When ordered Ba₀.₂₅Sr₀.₇₅NiSi (I4mm, No. 107) (at 4 GPa) is calculated with HSE06 hybrid DFT, the volume per atom is 20.3 Å³/atom.